When indium aluminum nitride (In₂AlN₃) (P3m1) (+2% biaxial (0001) strain at constant perpendicular cell length) is calculated with PBE, the mean NN distance is 2.058 angstrom, the shortest bond length from Al to its first coordination sphere is 1.897 angstrom and the longest Al–X distance (X = first-shell neighbor) is 2.079 angstrom. Experiment gives K0.5Rb0.5Cl (alloy, rock salt, Fm-3m) a density of 2.434 g/cm³ (300 K, X-ray density). When rubidium potassium chloride (RbKCl₂) (P4/mmm) is calculated with PBE, the a is 3.917 angstrom, the c lattice constant is 15.70 angstrom, the volumetric mass density is 2.696 g/cm^3, the mean NN distance is 3.384 angstrom, the shortest bond length from K to its first coordination sphere is 3.358 angstrom and the longest K–X distance (X = first-shell neighbor) is 3.366 angstrom. We ran PBEsol on TiNbCSi (R3m) and found that its V/N is 13 Å³/atom. We ran PBE on Hf3ZrO8 (Cmmm) (at 7.5 GPa) and found that its V/N is 11 Å³/atom. When CuZnO2 (Cm) is calculated with PBE, the volumetric mass density is 5.514 g/cm^3, the mean NN distance is 1.973 angstrom, the a is 11.94 angstrom, the lattice parameter b is 3.226 angstrom, the c lattice constant is 5.647 angstrom and the angle between the a and c axes of the conventional cell is 117.0 deg. We ran PBE on CoPdGeSi (Pmn21) and found that its near-Fermi-level density of states (DOS, window half-width ≈ 0.2 eV) is 0.338 states/eV per atom. Measurements on unstrained InS (orthorhombic, Pnnm) find a band gap of 1.9 eV. When InS (C2/m) (on the lattice of InSe) is calculated with WC, the calculated band gap is 0.9 eV. We ran PET-OMAD-S (machine-learned potential) on Ga₃P₂Sb (I-4m2) and found that its Hill shear modulus is 35.85 GPa, its Hill-averaged Young's modulus is 90.98 GPa, its c11 is 119.6 GPa, its c12 is 28.00 GPa, its c13 is 48.77 GPa and its c33 is 99.78 GPa. When Rb₃CsCl₃I (Pm-3m) is calculated with PBE, the electron effective mass is 0.41 m_e. We ran PBEsol on lanthanum yttrium oxide (La₄Y₂O₉) (R3) ((0001) in-plane biaxial strain of -1%) and found that its lowest zone-centre optic mode frequency (negative when imaginary) is 89.83 cm-1. As measured, Al0.5In0.5N (alloy, wurtzite, P63mc) has an optical gap of 2.56 eV (film, sputtered on sapphire, degenerate n-type 10^20-10^21 cm-3, Burstein-Moss shifted). When AlInN2 (Cm) is calculated with PBEsol, the calculated band gap is 1.8 eV. We ran PBE+D3(BJ) on indium gallium telluride (In₃GaTe₄) (P3m1) (constrained to the In₃GaSe₄ lattice) and found that its mean NN distance is 2.663 angstrom and its mean distance between the tellurium site and the 3 closest atoms is 2.725 angstrom. When WSiC2 (P3m1) (P3m1 order with 25% unlike pairs) is calculated with PBEsol, the near-Fermi-level density of states (DOS, window half-width ≈ 0.4 eV) is 0.336 states/eV per atom and the configurational energy (P63mc ordering taken as zero) is -92.23 meV/atom. We ran PBEsol on barium titanium lead oxide (Ba₂TiPbO₆) (Amm2) (-3% axial strain in the [100] direction) and found that its a is 7.874 angstrom, its lattice parameter b is 5.987 angstrom, its c lattice constant is 6.075 angstrom, its volumetric mass density is 7.257 g/cm^3, its mean NN distance is 2.105 angstrom and its shortest bond length from Ti to its first coordination sphere is 1.816 angstrom. We ran PBEsol on platinum palladium nickel silicide (PtPdNi₂Si₄) (Pm) (+2% biaxial (010) strain at constant perpendicular cell length) and found that its near-Fermi-level density of states (DOS, window half-width ≈ 0.2 eV) is 0.342 states/eV per atom, its elastic strain energy is 12.45 meV/atom and its ⟨σ∥⟩ (tension positive) is 7.302 GPa. We ran optB88-vdW on indium gallium selenide (InGaSe₂) (R3m) and found that its bulk modulus is 29 GPa. We ran r2SCAN on TlGaPAs (Pmm2) (on the lattice of TlInPAs) and found that its calculated band gap is 0.0 eV. We ran PBE on the Sc-Zr-Al compound Sc₂Zr₂Al₃ (P6/mmm) (constrained to the Sc₂Ta₂Al₃ lattice) and found that its near-Fermi-level density of states (DOS, window half-width ≈ 0.2 eV) is 0.738 states/eV per atom. We ran rigid-ion Morse (force field) on barium calcium titanium oxide (BaCaTi₂O₆) (P4/mmm) (ordered P4/mmm structure with 33% unlike-atom pairs) and found that its V/N is 12 Å³/atom. We ran r2SCAN+rVV10 on tungsten molybdenum telluride (WMoTe₄) (P-6m2) (at 4.5 gigapascals) (remark: without LO-TO splitting) and found that its highest optical phonon frequency at Γ is 299 cm-1. When Pb₃Zn₂S₃Se₂ (Cm) is calculated with r2SCAN, the calculated direct gap Eg,dir is 1.583 eV. We ran PBE on MgRuPBi (R3m) and found that its V/N is 22 Å³/atom. We ran PBEsol on an atomically thin sheet of gallium telluride and found that its mh* (harmonic average over directions) is 1.729 m_e. When YNbN₂S (P-6m2) (-0.5% axial strain in the [0001] direction) is calculated with PBEsol, the calculated direct gap Eg,dir is 0.456 eV.